Computed values

DFT (LDA) run on Ba2Au (space group Amm2) finished: volume per atom = 39 A^3/atom
PET-MAD-S 1.6 (machine-learned potential) run on rhombohedral YScN₂ (space group R3m, no. 160) (remark: without LO-TO splitting) finished: highest Γ-point phonon frequency = 607 cm-1